Calculated properties

Formula & Symmetry & System & Theory & Remark & Result \\
\hline
OOH adsorbed on Mo(110) precovered with 3.6 PF3 per nm² & - & 1.12 nm² cell & rev-vdW-DF2 & only a state on top of the layer, and a chemisorbed one may have been missed & oxygen–oxygen bond length in the adsorbate 1.34 Å; length of the O–H bond in the adsorbed state 0.99 Å \\
gaseous SnCl2(NMe2) & - & name: dichloro(dimethylamido)tin & G0W0@ωB97X-D3(BJ)//ωB97X-D3(BJ) & not checked against measurements & binding energy of occupied level 25 counted down from the HOMO, degenerate levels counted once 23.9 eV; binding energy of occupied level 26 counted down from the HOMO, degenerate levels counted once 29.0 eV; binding energy of occupied level 27 counted down from the HOMO, degenerate levels counted once 30.0 eV \\
α-Al2O3 & R-3c & Cl on O's site next to Si on Al's site, charge -1, spin 1/2, about C1 symmetry, nucleus: Al with 6 O at 1.87 to 2.21 Å, 2.48 Å from the atom with the most spin & DD-PBE0 on HSE06 geometries & the isotropic part lacks core polarization & ²⁷Al Fermi contact coupling A_iso 93.2 MHz; b(²⁷Al) = (A_∥ − A_iso)/2 5.71 MHz \\
Ag(111) (clean surface) & - & ordered monolayer of the phosphonic acid C2H7O3P (R-PO(OH)2 → RPO3H* + ½ H2, R = ethyl) & rev-vdW-DF2 & not checked against measurements; a small difference, which magnifies errors & energy change per molecule added on taking the packing density from 3.47 to 3.97 per nm² (negative if energy is released) -1.7 eV; energy change per molecule added on taking the packing density from 3.97 to 4.63 per nm² (negative if energy is released) -0.5 eV \\
orthorhombic Si2N2O & Cmc2_1 & Co_Si center, charge +1, spin 3, about C1 symmetry, nucleus: O with 1 Si at 1.63 Å and 1 Co at 1.74 Å, 1.74 Å from the atom with the most spin & hybrid DFT (HSE06) & - & ¹⁷O hyperfine coupling (A_xx + A_yy + A_zz)/3 -15.8 MHz; anisotropic part b of the ¹⁷O hyperfine interaction (A∥ = a_iso + 2b) -3.86 MHz; quadrupolar coupling constant χ of oxygen-17 2.63 MHz; asymmetry parameter of the electric-field-gradient (EFG) tensor 0.61; spin density integrated over the atom's Voronoi cell 0.373 electrons; l = 0 projected spin population in the atom's PAW sphere 0.013 electrons \\
Ge & - & interstitial vanadium, at the measured lattice, charge +1, spin 2, about Td symmetry, nucleus: Ge with 4 Ge at 2.45 Å, 4.71 Å from the atom with the most spin, mean of 12 alike & r²SCAN on HSE06 geometries & a mean over unlike nuclei or directions & spin density integrated over the atom's Voronoi cell 0.004 electrons \\
In-Ga-Zn oxide (amorphous, 3:2:1 metal atomic ratio) & - & O atom (neighbours Ga at 1.87 Å (which has 4 O), Ga at 1.93 Å (4 O), In at 2.13 Å (6 O); 1.46 Å from the defect) at an O vacancy (charge +2; the missing O was bonded to 1 In and 2 Ga; nearest metals Ga at 1.7 Å, In at 2.4 Å, Ga at 2.9 Å, Ga at 3.0 Å and In at 3.4 Å) & DFT (r2SCAN) & such values missed their lab check; a learned potential made the glass; includes a lasting rearrangement of the glass & C_Q(¹⁷O) 6.63 MHz; EFG tensor asymmetry 0.50 \\
amorphous In-Ga-Zn oxide (In:Ga:Zn = 4:2:3) & - & In atom (bonded to 5 O; to 6 O without the defect; 2.57 Å from the defect) at an O vacancy holding one H (charge -1; as H on metal; the missing O was bonded to 1 In, 1 Ga and 1 Zn; nearest metals Ga at 1.8 Å, Zn at 2.5 Å, In at 2.6 Å, Zn at 3.0 Å and In at 3.5 Å) & DFT (r2SCAN) & such values missed their lab check, which had only other elements; a learned potential made the glass; it may ionize in a larger cell; metals trap two of the electrons, and in HSE06 such forms are almost never as stable as charge +1 & C_Q(¹¹⁵In) -186 MHz; EFG tensor asymmetry 0.64 \\
hydroxylated anatase TiO2(001), with 4.7 terminal OH per nm² & - & C atom (in C8H26N4Zr; bonded to 3 H and N; one of 8 alike) of reacted Zr(NMe2)4 (turned into C8H26N4Zr (with H2 from the slab, on O)), coverage 0.78 per nm² & HSE06 ΔSCF on r²SCAN+rVV10 geometries & its lab check passed, but had no case like this; the real surface's full reconstruction is left out; other products may be lower & E_B(C 1s) (adsorbate-free surface E_vac = 0, calibrated to one experimental line) 291.25 eV \\
GaN & - & (F_N + As_N) complex, μ_tot(q = +1) = 1 μB, μ_tot(q = 0) = 0 μB & HISS & one charge is never the lowest (negative U); such values missed their lab check & luminescence band width at 0 K for capture of a hole by the defect with charge 0 0.45 eV \\
In-Ga-Zn oxide (amorphous, 2:1:3 metal atomic ratio) & - & metal atom (of those within 4 Å) whose 1s level changes most at interstitial H (charge +1) & LAK ΔSCF on r²SCAN geometries & not checked against measurements; a learned potential made the glass; without the cell's charged background, about 0.2 eV higher per unit of positive charge; most sites include a lasting rearrangement of the glass & mean Zn 2p core-level binding-energy shift over 13 Zn sites (relative to the Zn mean in the defect-free film) 0.18 eV; Zn 2p BE shift vs. the defect-free film's Zn mean (lowest of 13 Zn sites) -0.04 eV; Zn 2p chemical shift with respect to the average Zn 2p binding energy in the defect-free film, highest of 13 sites where that atom is zinc 0.61 eV; mean Zn 2p binding energy of the 9 sites bound to 4 O minus that of all Zn atoms in the defect-free film 0.21 eV; mean Zn 2p binding energy of the 4 sites bound to 5 O minus that of all Zn atoms in the defect-free film 0.11 eV \\
hexagonal Ru & P6_3/mmc & Pd substituting for Ru at the basal ⟨a⟩ edge dislocation, b = 1/3⟨11-20⟩, ξ ∥ ⟨1-100⟩, gliding on (0001), periodic images of the defect 9.3 Å apart along the line & r²SCAN on PBEsol geometries & this method missed its lab check in other metals & E_b to the dislocation, positive if attractive 0.88 eV \\
monoclinic ZrO2 & P2_1/c & (Y_Zr + Ge_Zr) complex, charge state -1 & DFT (r2SCAN) & such values missed their lab check, which had only other elements & initial-state Zr 3d core-level binding energy shift relative to the pristine crystal for an atom 2.9 Å from the defect center -0.42 eV; initial-state Zr 3d core-level binding energy shift relative to the pristine crystal for an atom 3.1 Å from the defect center -0.20 eV; initial-state Zr 3d core-level binding energy shift relative to the pristine crystal for an atom 4.7 Å from the defect center -0.34 eV \\
Si(100)-(2×1), with one H on each dimer atom & - & C atom (in C7H10Ru; bonded to H, 2 C and Ru; one of 4 alike) of the adsorbed product of the step Si-H* + Ru(EtCp)(dmpd) → Si-Ru(EtCp)* + Hdmpd (dmpd = 2,4-dimethylpentadienyl), coverage 0.85 per nm² & PBEsol ΔSCF on r²SCAN+rVV10 geometries & not checked against measurements; the product may have lower forms & core-level C 1s binding-energy shift (relative to C bonded to H, 2 C and Ru in gaseous Ru(EtCp)(dmpd), C-C 1.43 Å, C-Ru 2.22 Å) -0.22 eV \\
silicon–hydrogen bond cleavage by the HF2⁻ ion in water for silicon modeled as a Si(SiH3)3-H cluster & - & 6 added explicit waters, c(etchant) = 1 mol/L, along the associative path & PBE0-D3(BJ)/SMD//B3LYP-D4 & this method missed its lab check & Gibbs free energy barrier at 25 °C (largest rise from the reactants or any preceding minimum) 101.1 kJ/mol; base-10 logarithm of the per-bond Eyring rate in s⁻¹ at 25 °C and an etchant concentration of 1 mol L⁻¹ -4.9 \\
orthorhombic TiSi & Pnma & diffusion of interstitial Ar, along the fastest direction [010], Ar pressure of 1 bar, assuming a dilute solution and no compound formation & r²SCAN+rVV10 + harmonic transition-state theory on rescaled r²SCAN geometries and vibrations & not checked against measurements; the small cell strains the interstitial, raising its energy; the small cell strains the saddle, raising its energy; one hop wasn't confirmed by a DFT saddle, so a barrier may be higher & log₁₀ of the permeability Φ (atoms m⁻¹ s⁻¹) at 100 °C -142.0; log₁₀ of the permeability Φ (atoms m⁻¹ s⁻¹) at 400 °C -71.9; log₁₀ of the permeability Φ (atoms m⁻¹ s⁻¹) at 800 °C -39.4 \\